Relaxed structures from a DFT study of interstitial H near the interface of SiO2 on the polar faces of 4H-SiC (model 3)

They can include metastable forms and reference structures, such as a clean host or a free molecule. Learned potentials proposed many of the starting structures, and made any amorphous part.

A periodic cell (C91H9O62Si119, charge +1), relaxed in r2SCAN:
281
Lattice="11.0972 0 0 -0.4268 11.089 0 -0.2774 0.1456 26.3739" pbc="T T T"
C 4.13 4.494 0.596
C 3.279 7.482 0.583
C 0.043 0.05 0.736
C 8.037 0.785 0.661
C 5.035 1.522 0.689
C 1.965 2.181 0.742
C 10.136 3.008 0.719
C 7.141 3.761 0.668
C 1.161 5.217 0.735
C 6.318 6.706 0.75
C 5.514 9.642 0.667
C 9.304 5.963 0.785
C 0.338 8.169 0.781
C 8.514 8.982 0.811
C 2.42 10.406 0.83
Si 3.723 2.749 1.221
Si 9.777 1.259 1.26
Si 6.744 2.024 1.296
Si 0.733 3.494 1.323
Si 8.855 4.238 1.309
Si 5.856 4.978 1.292
Si 2.872 5.736 1.254
Si 8.035 7.201 1.329
Si 5.018 7.938 1.288
Si 4.195 10.88 1.268
Si -0.098 6.452 1.355
Si 2.034 8.654 1.362
Si 10.235 9.443 1.392
Si 7.178 10.181 1.358
Si 1.63 0.54 1.607
C 9.737 1.27 3.192
C 6.735 2.016 3.191
C 3.731 2.756 3.156
C 0.755 3.493 3.221
C 8.862 4.231 3.208
C 5.867 4.975 3.187
C 2.892 5.724 3.171
C -0.089 6.453 3.243
C 8.024 7.211 3.22
C 5.017 7.936 3.191
C 7.172 10.158 3.234
C 4.176 10.883 3.189
C 2.047 8.66 3.253
C 10.184 9.42 3.274
C 1.622 0.538 3.4
Si 6.308 0.293 3.836
Si 8.447 2.503 3.824
Si 5.445 3.25 3.807
Si 2.467 3.995 3.815
Si 10.573 4.73 3.848
Si 7.584 5.469 3.825
Si 4.591 6.21 3.82
Si 6.731 8.426 3.836
Si 3.751 9.163 3.849
Si 3.353 1.042 3.871
Si 0.319 1.787 3.893
Si 1.618 6.938 3.859
Si 9.733 7.689 3.865
Si 0.775 9.88 3.931
Si 8.887 10.646 3.859
C 6.312 0.287 5.737
C 8.447 2.504 5.732
C 5.453 3.249 5.715
C 2.473 3.992 5.728
C 10.581 4.731 5.75
C 7.587 5.468 5.729
C 4.596 6.209 5.724
C 6.732 8.419 5.738
C 3.341 1.038 5.763
C 0.331 1.779 5.779
C 1.62 6.943 5.759
C 9.729 7.685 5.762
C 3.75 9.167 5.752
C 0.771 9.893 5.81
C 8.879 10.639 5.759
Si 6.733 2.015 6.34
Si 8.872 4.236 6.346
Si 5.875 4.977 6.34
Si 1.624 0.545 6.389
Si 9.723 1.276 6.372
Si 3.753 2.765 6.359
Si 0.768 3.505 6.373
Si 2.897 5.713 6.364
Si -0.087 6.456 6.379
Si 8.019 7.191 6.359
Si 5.024 7.929 6.361
Si 2.051 8.661 6.399
Si 10.154 9.404 6.397
Si 7.167 10.14 6.36
Si 4.183 10.888 6.374
C 6.733 2.012 8.234
C 8.88 4.239 8.24
C 5.873 4.977 8.237
C 1.623 0.544 8.289
C 9.729 1.269 8.261
C 3.748 2.762 8.252
C 0.774 3.504 8.272
C 2.893 5.715 8.262
C -0.082 6.463 8.28
C 8.026 7.192 8.254
C 5.021 7.926 8.257
C 2.047 8.665 8.296
C 10.157 9.404 8.294
C 7.169 10.13 8.257
C 4.178 10.886 8.267
Si 7.164 3.746 8.831
Si 8.015 0.771 8.852
Si 5.019 1.529 8.871
Si 2.054 2.273 8.91
Si 10.159 2.998 8.862
Si 4.16 4.481 8.88
Si 1.192 5.23 8.905
Si 9.309 5.966 8.88
Si 6.318 6.707 8.862
Si 3.318 7.429 8.915
Si 0.343 8.183 8.938
Si 8.456 8.905 8.913
Si 5.457 9.648 8.88
Si 2.474 10.391 8.909
Si -0.511 11.126 8.902
C 8.012 0.762 10.74
C 7.164 3.752 10.711
C 6.325 6.713 10.744
C 5.014 1.531 10.778
C 2.058 2.279 10.828
C 10.156 2.986 10.756
C 4.148 4.483 10.778
C 1.184 5.232 10.811
C 9.324 5.967 10.789
C 3.309 7.425 10.832
C 8.467 8.894 10.838
C 5.455 9.644 10.771
C 2.475 10.396 10.81
C -0.503 11.12 10.814
C 0.349 8.192 10.867
Si 9.718 1.248 11.334
Si 6.733 2.023 11.289
Si 8.878 4.237 11.31
Si 5.866 4.994 11.299
Si 1.634 0.546 11.432
Si 0.756 3.511 11.406
Si 8.025 7.151 11.443
Si 5.03 7.915 11.392
Si 7.163 10.122 11.389
Si 4.187 10.881 11.396
Si 3.77 2.78 11.472
Si 2.877 5.698 11.474
Si -0.073 6.465 11.469
Si 2.063 8.687 11.491
Si 10.165 9.414 11.51
C 5.834 5.014 13.11
C 6.756 2.023 13.169
C 8.88 4.217 13.203
C 1.638 0.578 13.32
C 9.705 1.217 13.271
C 0.718 3.513 13.29
C 5.031 7.89 13.269
C 7.152 10.102 13.271
C 4.211 10.89 13.281
C 2.86 5.679 13.44
C -0.063 6.47 13.392
C 8.029 7.094 13.379
C 2.092 8.719 13.428
Si 8.461 2.492 13.509
C 3.814 2.785 13.464
C 10.172 9.437 13.481
Si 6.336 0.315 13.805
Si 0.298 1.783 13.828
Si 3.383 1.024 13.934
Si 5.64 3.36 13.92
Si 10.53 4.749 13.918
Si 7.486 5.281 13.907
Si 4.612 6.163 13.88
Si 6.739 8.342 13.862
Si 1.649 6.997 14.045
Si 9.723 7.665 14.031
Si 3.862 9.168 13.971
Si 8.797 10.613 13.996
Si 2.397 3.92 14.053
Si 0.824 9.983 14.074
C 6.872 4.039 15.3
O 6.457 0.565 15.411
O 0.066 1.871 15.43
O 10.172 4.818 15.53
O 4.791 6 15.502
H 9.706 7.642 15.513
O 6.699 8.249 15.488
O 3.427 0.842 15.555
H 7.633 3.314 15.644
O 4.236 9.177 15.599
O 8.477 10.709 15.623
O 2.033 3.631 15.677
O 1.747 7.215 15.677
O 1.017 10.241 15.714
H 6.455 4.434 16.214
Si 0.988 2.642 16.519
Si 5.548 8.77 16.511
Si 7.133 11.117 16.472
Si 2.397 0.162 16.607
Si 10.479 4.878 17.124
Si 4.649 6.103 17.11
Si 1.813 6.782 17.239
O 1.677 1.438 17.326
O 6.329 9.96 17.289
O 7.933 1.227 17.465
O -0.025 3.42 17.508
O 0.549 5.88 17.491
O 3.121 5.897 17.511
O 5.164 7.584 17.533
O 2.712 10.529 17.826
O 5.45 4.937 17.863
O 9.288 5.482 18.039
O 1.774 7.882 18.414
Si 7.596 1.698 18.962
O 7.002 3.2 18.965
Si 5.695 4.114 19.237
O 10.48 7.638 19.445
Si 2.565 10.527 19.445
Si 9.602 6.256 19.468
O 4.443 3.171 19.631
O 6.532 0.696 19.678
Si 0.878 8.226 19.738
O 8.985 1.664 19.79
O 3.818 9.609 19.924
O 1.134 9.836 19.853
O 8.152 6.657 20.03
O 3.048 0.938 20.066
O 10.409 5.149 20.352
O 5.973 5.19 20.405
O 5.856 7.851 20.512
Si 3.832 2.176 20.77
Si 6.754 6.544 20.823
Si 4.766 8.928 21.046
O 1.347 7.619 21.174
Si 6.277 0.599 21.294
Si 9.046 1.703 21.402
O 5.02 1.536 21.668
O 5.586 10.154 21.738
O 2.911 3.044 21.764
Si 10.351 4.495 21.833
O 9.403 3.193 21.871
O 10.12 0.658 21.991
O 7.597 1.234 21.983
O 2.788 5.697 22.093
O 3.801 8.133 22.057
Si 2.458 7.273 22.305
O 7.099 6.409 22.401
O 0.689 4.145 22.457
Si 2.292 4.253 22.633
O 9.645 5.594 22.761
O 8.748 9.631 23.251
Si 8.262 6.007 23.441
Si 9.506 11.055 23.434
O 2.008 7.593 23.866
O -0.12 11.022 24.101
O 2.712 4.188 24.212
O 8.674 7.278 24.331
Si 8.064 8.743 24.42
O 9.035 0.83 24.454
O 7.795 4.899 24.492
O 6.457 8.616 24.515
O 5.293 4.143 24.599
O 7.141 2.425 24.657
O 3.962 9.112 24.682
O 5.963 11.101 24.657
O 4.083 6.409 24.751
Si 3.17 7.732 25.046
Si 3.927 4.826 25.101
Si 7.597 0.988 25.18
Si 6.769 3.876 25.187
Si 5.389 9.672 25.183
Si 0.83 0.389 25.55
O 1.372 1.963 25.696
O 8.543 9.448 25.787
O 1.751 10.542 25.779
H 4.766 1.65 25.963
H 9.891 3.179 25.994
H 0.831 5.357 26.01
H 6.058 6.851 26.028
H 9.063 6.123 26.07
H 0.062 8.325 26.057

A periodic cell (C91H9O62Si119, charge -1), relaxed in r2SCAN:
281
Lattice="11.0972 0 0 -0.4268 11.089 0 -0.2774 0.1456 26.3739" pbc="T T T"
C 4.124 4.501 0.594
C 3.273 7.488 0.579
C 0.037 0.056 0.734
C 8.032 0.792 0.662
C 5.029 1.528 0.687
C 1.959 2.187 0.738
C 10.129 3.015 0.716
C 7.133 3.765 0.675
C 1.155 5.223 0.731
C 6.313 6.711 0.748
C 5.51 9.649 0.668
C 9.298 5.969 0.781
C 0.332 8.175 0.777
C 8.509 8.987 0.805
C 2.413 10.413 0.826
Si 3.716 2.756 1.221
Si 9.771 1.266 1.263
Si 6.737 2.028 1.301
Si 0.726 3.5 1.323
Si 8.848 4.245 1.31
Si 5.849 4.984 1.296
Si 2.866 5.742 1.253
Si 8.03 7.207 1.329
Si 5.012 7.943 1.288
Si 4.188 10.886 1.269
Si -0.105 6.458 1.355
Si 2.029 8.659 1.361
Si 10.229 9.448 1.392
Si 7.174 10.187 1.358
Si 1.624 0.546 1.605
C 9.731 1.276 3.188
C 6.728 2.02 3.189
C 3.723 2.761 3.151
C 0.748 3.498 3.216
C 8.856 4.236 3.204
C 5.86 4.981 3.184
C 2.885 5.73 3.166
C -0.096 6.459 3.238
C 8.018 7.217 3.216
C 5.011 7.941 3.185
C 2.04 8.666 3.247
C 7.167 10.163 3.23
C 4.169 10.888 3.185
C 10.178 9.426 3.269
C 1.615 0.543 3.395
Si 6.302 0.297 3.84
Si 8.441 2.508 3.828
Si 5.438 3.255 3.81
Si 2.46 4 3.817
Si 7.578 5.475 3.827
Si 4.584 6.215 3.822
Si 6.725 8.431 3.838
Si 3.744 9.168 3.85
Si 3.345 1.047 3.874
Si 0.312 1.792 3.896
Si 10.566 4.736 3.851
Si 1.612 6.943 3.861
Si 9.727 7.696 3.868
Si 0.768 9.886 3.934
Si 8.881 10.652 3.863
C 6.303 0.291 5.731
C 8.44 2.508 5.725
C 5.446 3.252 5.709
C 2.464 3.997 5.72
C 10.575 4.736 5.743
C 7.581 5.473 5.723
C 4.589 6.213 5.717
C 6.724 8.425 5.731
C 3.742 9.17 5.744
C 3.331 1.041 5.76
C 0.323 1.784 5.774
C 1.614 6.948 5.752
C 9.722 7.693 5.758
C 0.763 9.898 5.805
C 8.872 10.645 5.754
Si 6.728 2.018 6.345
Si 5.869 4.98 6.343
Si 1.613 0.549 6.399
Si 9.716 1.281 6.38
Si 3.744 2.77 6.362
Si 0.76 3.51 6.379
Si 8.867 4.239 6.352
Si 2.89 5.717 6.368
Si -0.093 6.462 6.383
Si 8.011 7.197 6.362
Si 5.017 7.932 6.364
Si 2.044 8.666 6.402
Si 10.146 9.412 6.407
Si 7.16 10.146 6.366
Si 4.174 10.89 6.377
C 6.728 2.013 8.225
C 3.738 2.766 8.24
C 8.875 4.242 8.231
C 5.868 4.979 8.226
C 8.017 7.198 8.243
C 5.014 7.927 8.249
C 1.608 0.548 8.289
C 9.721 1.275 8.253
C 0.765 3.507 8.264
C 2.886 5.719 8.254
C -0.088 6.47 8.269
C 2.039 8.67 8.287
C 10.148 9.416 8.294
C 7.162 10.136 8.251
C 4.166 10.885 8.255
Si 7.16 3.747 8.836
Si 10.993 0.053 8.934
Si 8.015 0.776 8.867
Si 5.01 1.53 8.867
Si 2.045 2.276 8.915
Si 10.15 2.997 8.878
Si 4.157 4.484 8.883
Si 1.183 5.233 8.908
Si 9.301 5.973 8.88
Si 6.312 6.706 8.866
Si 3.309 7.433 8.917
Si 0.333 8.192 8.941
Si 8.448 8.909 8.921
Si 5.45 9.65 8.881
Si 2.46 10.396 8.915
C 8.012 0.762 10.739
C 5.003 1.526 10.743
C 7.164 3.748 10.697
C 6.32 6.708 10.74
C -0.111 0.06 10.843
C 2.05 2.281 10.816
C 10.152 2.985 10.754
C 4.149 4.484 10.77
C 1.177 5.235 10.798
C 9.316 5.976 10.759
C 3.3 7.428 10.82
C 8.459 8.898 10.831
C 5.448 9.641 10.76
C 2.456 10.4 10.806
C 0.338 8.206 10.853
Si 6.728 2.014 11.289
Si 8.884 4.24 11.322
Si 5.876 4.98 11.311
Si 1.609 0.557 11.448
Si 9.676 1.288 11.449
Si 0.746 3.509 11.415
Si 8.025 7.151 11.443
Si 5.024 7.911 11.389
Si 7.158 10.128 11.393
Si 4.176 10.883 11.383
Si 3.768 2.771 11.458
Si 2.87 5.697 11.47
Si -0.086 6.473 11.457
Si 2.049 8.688 11.493
Si 10.154 9.431 11.522
C 6.724 1.99 13.096
C 8.912 4.25 13.139
C 5.856 4.988 13.125
C 1.611 0.589 13.329
C 0.724 3.515 13.28
C -0.066 6.487 13.349
C 5.025 7.876 13.256
C 7.143 10.099 13.265
C 4.196 10.875 13.254
C 9.626 1.297 13.384
C 3.806 2.773 13.414
C 2.86 5.674 13.41
C 8.026 7.107 13.366
C 2.077 8.71 13.424
C 10.16 9.456 13.481
Si 6.325 0.324 13.77
Si 3.374 1.021 13.902
Si 0.255 1.813 13.887
Si 8.288 2.656 13.878
Si 5.648 3.296 13.885
Si 10.535 4.76 13.908
Si 7.541 5.258 13.889
Si 4.616 6.134 13.862
Si 6.732 8.339 13.856
Si 3.846 9.155 13.949
Si 2.409 3.908 14.022
Si 1.629 6.977 14.041
Si 9.723 7.67 14.018
Si 8.782 10.65 14.012
Si 0.817 9.989 14.074
C 7.146 3.724 15.108
O 6.44 0.526 15.387
O 3.479 0.819 15.515
O 0.144 1.931 15.497
O 10.349 4.853 15.499
O 4.778 5.933 15.475
H 9.71 7.636 15.497
O 6.656 8.212 15.48
O 2.169 3.609 15.64
O 4.197 9.147 15.576
O 8.442 10.631 15.643
O 1.7 7.141 15.671
O 1.048 10.241 15.714
H 7.175 3.719 16.192
Si 5.49 8.712 16.497
Si 7.088 11.055 16.459
Si 2.457 0.159 16.582
Si 1.114 2.699 16.563
H 9.144 3.665 17.13
Si 4.565 6.028 17.072
Si 10.233 4.686 17.183
Si 1.67 6.647 17.235
O 1.796 1.44 17.32
O 6.26 9.91 17.28
O 7.891 1.148 17.466
O 3.035 5.795 17.468
O 0.336 5.889 17.509
O 5.074 7.52 17.503
O 0.291 3.514 17.633
O 5.422 4.874 17.792
O 2.801 10.521 17.794
O 9.194 5.699 18.108
O 1.781 7.806 18.39
Si 7.601 1.682 18.936
O 7.015 3.182 18.954
Si 5.735 4.136 19.185
Si 2.647 10.552 19.405
Si 9.637 6.404 19.474
O 10.499 7.797 19.506
O 6.533 0.709 19.701
O 4.484 3.228 19.675
Si 0.939 8.252 19.703
O 8.995 1.625 19.761
O 1.23 9.856 19.82
O 3.89 9.639 19.925
O 3.125 0.959 20.047
O 8.256 6.819 20.221
O 6.07 5.252 20.302
O 10.465 5.286 20.366
O 5.893 7.889 20.553
Si 3.868 2.207 20.772
Si 6.804 6.585 20.837
Si 4.809 8.967 21.066
O 1.41 7.651 21.156
Si 6.298 0.639 21.312
Si 9.072 1.728 21.361
O 5.043 1.575 21.702
O 2.916 3.052 21.769
O 9.464 3.221 21.779
Si 10.375 4.555 21.79
O 5.611 10.197 21.781
O 10.131 0.684 21.993
O 7.626 1.286 21.983
O 2.846 5.719 22.094
O 3.838 8.175 22.082
Si 2.5 7.297 22.286
O 0.707 4.208 22.447
O 7.035 6.353 22.439
Si 2.308 4.282 22.614
O 9.623 5.564 22.788
O 8.734 9.654 23.247
Si 8.241 5.998 23.442
Si 9.498 11.075 23.425
O 2.026 7.597 23.854
O -0.13 11.026 24.102
O 2.713 4.21 24.205
O 8.662 7.29 24.307
Si 8.058 8.753 24.409
O 9.035 0.843 24.462
O 7.793 4.918 24.537
O 6.45 8.63 24.515
O 5.29 4.145 24.604
O 7.141 2.437 24.662
O 3.956 9.128 24.691
O 5.96 11.115 24.663
O 4.097 6.421 24.761
Si 3.172 7.739 25.041
Si 3.925 4.836 25.098
Si 7.597 0.999 25.183
Si 6.764 3.884 25.198
Si 5.386 9.684 25.185
Si 0.82 0.396 25.549
O 1.363 1.97 25.692
O 8.541 9.449 25.781
O 1.743 10.551 25.775
H 4.762 1.657 25.962
H 9.884 3.185 25.991
H 0.824 5.363 26.006
H 6.054 6.855 26.027
H 9.056 6.129 26.067
H 0.055 8.331 26.053

A periodic cell (C91H9O62Si119, charge -1), relaxed in r2SCAN:
281
Lattice="11.0972 0 0 -0.4268 11.089 0 -0.2774 0.1456 26.3739" pbc="T T T"
C 4.127 4.496 0.592
C 3.276 7.484 0.575
C 0.041 0.052 0.733
C 8.035 0.788 0.659
C 5.033 1.525 0.685
C 1.962 2.183 0.738
C 10.133 3.011 0.715
C 7.138 3.764 0.665
C 1.158 5.22 0.73
C 6.316 6.708 0.745
C 5.512 9.644 0.663
C 9.301 5.966 0.778
C 0.336 8.172 0.776
C 8.513 8.983 0.806
C 2.418 10.409 0.826
Si 3.72 2.752 1.224
Si 9.775 1.263 1.264
Si 6.741 2.027 1.3
Si 0.73 3.497 1.325
Si 8.853 4.242 1.311
Si 5.853 4.981 1.294
Si 2.869 5.739 1.255
Si 8.033 7.203 1.331
Si 5.016 7.94 1.289
Si 4.192 10.884 1.271
Si -0.101 6.455 1.356
Si 2.032 8.656 1.362
Si 10.233 9.445 1.395
Si 7.177 10.183 1.359
Si 1.629 0.543 1.607
C 9.734 1.274 3.186
C 6.732 2.02 3.186
C 3.728 2.759 3.151
C 0.752 3.496 3.216
C 8.859 4.234 3.203
C 5.864 4.978 3.181
C 2.889 5.728 3.165
C -0.092 6.456 3.236
C 8.021 7.214 3.214
C 5.014 7.939 3.184
C 2.045 8.663 3.246
C 7.17 10.161 3.228
C 4.174 10.886 3.184
C 10.182 9.423 3.269
C 1.619 0.541 3.395
Si 6.306 0.296 3.841
Si 8.444 2.507 3.83
Si 5.442 3.254 3.812
Si 2.464 3.998 3.82
Si 7.582 5.473 3.829
Si 4.589 6.213 3.824
Si 6.729 8.43 3.841
Si 3.35 1.046 3.875
Si 0.316 1.79 3.897
Si 10.57 4.733 3.853
Si 1.615 6.941 3.863
Si 9.731 7.692 3.869
Si 3.748 9.167 3.852
Si 0.773 9.883 3.934
Si 8.885 10.65 3.864
C 6.309 0.292 5.731
C 8.443 2.508 5.725
C 5.449 3.253 5.709
C 2.469 3.995 5.722
C 10.578 4.735 5.744
C 7.585 5.472 5.723
C 4.594 6.213 5.718
C 6.73 8.424 5.731
C 3.747 9.172 5.745
C 3.338 1.042 5.757
C 0.327 1.783 5.774
C 1.617 6.947 5.752
C 9.726 7.689 5.755
C 0.768 9.897 5.803
C 8.877 10.644 5.752
Si 5.874 4.979 6.349
Si 1.621 0.549 6.397
Si 9.719 1.282 6.383
Si 6.731 2.02 6.351
Si 3.75 2.768 6.367
Si 0.764 3.509 6.382
Si 8.869 4.239 6.357
Si 2.894 5.717 6.37
Si -0.091 6.459 6.387
Si 8.016 7.195 6.366
Si 5.021 7.933 6.366
Si 2.048 8.666 6.404
Si 10.151 9.409 6.404
Si 7.165 10.146 6.368
Si 4.181 10.893 6.382
C 6.73 2.017 8.228
C 3.745 2.765 8.245
C 8.877 4.242 8.233
C 5.873 4.979 8.231
C 8.024 7.197 8.245
C 5.018 7.931 8.248
C 7.167 10.138 8.25
C 1.62 0.549 8.28
C 9.725 1.276 8.254
C 0.768 3.507 8.265
C 2.889 5.72 8.254
C -0.087 6.467 8.273
C 2.044 8.67 8.287
C 10.154 9.41 8.284
C 4.175 10.893 8.26
Si 8.013 0.782 8.872
Si 5.021 1.537 8.89
Si 2.049 2.278 8.917
Si 10.151 3.003 8.883
Si 7.167 3.745 8.852
Si 4.158 4.484 8.885
Si 1.187 5.233 8.911
Si 9.303 5.967 8.895
Si 6.316 6.71 8.865
Si 3.315 7.434 8.918
Si 0.338 8.189 8.942
Si 8.453 8.912 8.918
Si 5.455 9.655 8.884
Si 2.47 10.397 8.914
Si -0.519 11.135 8.915
C 8.008 0.773 10.738
C 7.17 3.749 10.715
C 6.322 6.718 10.73
C 5.017 1.54 10.778
C 2.053 2.283 10.817
C 10.149 2.992 10.757
C 4.145 4.487 10.765
C 1.179 5.236 10.802
C 9.317 5.966 10.782
C 3.306 7.429 10.822
C 8.464 8.903 10.823
C 5.452 9.651 10.761
C 2.472 10.399 10.803
C -0.515 11.135 10.799
C 0.346 8.2 10.856
Si 5.874 4.988 11.298
Si 1.619 0.55 11.427
Si 9.697 1.268 11.404
Si 6.744 2.029 11.359
Si 0.742 3.511 11.413
Si 8.877 4.231 11.379
Si 8.026 7.157 11.444
Si 5.031 7.921 11.386
Si 7.164 10.141 11.39
Si 4.186 10.892 11.4
Si 3.767 2.782 11.48
Si 2.873 5.697 11.469
Si -0.085 6.47 11.466
Si 2.059 8.691 11.493
Si 10.162 9.433 11.505
C 5.838 5.013 13.086
C 6.739 2.014 13.189
C 8.896 4.247 13.218
C 1.629 0.58 13.303
C 9.664 1.262 13.252
C 0.712 3.518 13.288
C 8.024 7.118 13.349
C 5.031 7.898 13.252
C 7.147 10.117 13.258
C 4.199 10.886 13.279
C 3.792 2.793 13.438
C 2.856 5.681 13.416
C -0.062 6.487 13.376
C 2.09 8.716 13.433
C 10.169 9.451 13.464
Si 6.33 0.338 13.793
Si 0.245 1.776 13.8
Si 4.623 6.157 13.845
Si 6.749 8.359 13.832
Si 3.372 1.037 13.907
Si 10.516 4.762 13.895
Si 7.481 5.269 13.941
Si 8.353 2.604 13.978
Si 5.655 3.369 13.956
Si 2.39 3.914 14.03
Si 1.644 6.989 14.031
Si 9.709 7.681 14.002
Si 3.865 9.167 13.968
Si 8.802 10.674 13.961
Si 0.816 9.992 14.056
C 6.876 4.031 15.188
O 6.423 0.499 15.419
O 0.134 1.825 15.42
H 8.702 2.294 15.371
O 3.424 0.857 15.535
O 10.267 4.875 15.534
O 4.724 6.061 15.47
H 9.699 7.654 15.486
O 6.711 8.255 15.459
O 4.236 9.149 15.605
O 8.48 10.682 15.606
O 2.047 3.644 15.673
O 1.729 7.155 15.681
O 1.028 10.237 15.707
H 7.172 3.753 16.187
Si 7.138 11.088 16.442
Si 1.014 2.633 16.496
Si 5.568 8.747 16.493
Si 2.404 0.171 16.582
Si 10.531 4.87 17.116
Si 4.701 6.073 17.067
Si 1.853 6.745 17.239
O 1.707 1.444 17.337
O 6.349 9.928 17.293
O 7.926 1.174 17.478
O -0.014 3.395 17.493
O 3.18 5.901 17.545
O 5.233 7.545 17.524
O 0.612 5.831 17.589
O 5.492 4.885 17.803
O 2.731 10.537 17.808
O 9.33 5.48 18.033
O 1.802 7.884 18.394
Si 7.599 1.665 18.952
O 7.028 3.174 18.994
Si 5.721 4.107 19.187
Si 9.635 6.262 19.443
O 10.503 7.65 19.441
Si 2.587 10.531 19.416
O 4.468 3.174 19.627
O 6.53 0.681 19.695
Si 0.908 8.228 19.707
O 8.989 1.623 19.79
O 1.161 9.838 19.843
O 3.836 9.611 19.918
O 8.186 6.667 20.019
O 3.076 0.933 20.067
O 5.99 5.204 20.349
O 10.428 5.168 20.364
O 5.89 7.867 20.514
Si 3.854 2.179 20.757
Si 6.777 6.543 20.784
Si 4.784 8.93 21.034
O 1.369 7.624 21.156
Si 6.28 0.599 21.303
Si 9.047 1.696 21.393
O 5.031 1.547 21.681
O 2.924 3.044 21.754
Si 10.36 4.491 21.826
O 5.581 10.157 21.756
O 9.408 3.19 21.85
O 10.13 0.665 22
O 7.606 1.226 21.995
O 3.824 8.12 22.046
O 2.792 5.694 22.088
Si 2.473 7.273 22.286
O 7.111 6.383 22.37
O 0.696 4.13 22.453
Si 2.299 4.247 22.621
O 9.657 5.568 22.784
O 8.742 9.639 23.247
Si 8.261 5.998 23.426
Si 9.505 11.059 23.436
O 2.019 7.596 23.85
O -0.122 11.017 24.104
O 2.713 4.186 24.204
O 8.669 7.281 24.304
Si 8.06 8.743 24.412
O 9.037 0.832 24.461
O 7.778 4.91 24.491
O 6.454 8.619 24.509
O 5.287 4.135 24.598
O 7.147 2.43 24.654
O 4.083 6.407 24.745
O 3.963 9.113 24.675
O 5.965 11.104 24.656
Si 3.171 7.732 25.04
Si 3.924 4.824 25.1
Si 7.598 0.992 25.183
Si 6.765 3.878 25.189
Si 5.388 9.675 25.182
Si 0.826 0.39 25.553
O 1.367 1.965 25.689
O 8.543 9.441 25.78
O 1.751 10.546 25.774
H 4.763 1.654 25.96
H 9.889 3.181 25.99
H 0.828 5.359 26.005
H 6.057 6.852 26.023
H 9.06 6.125 26.063
H 0.058 8.329 26.052
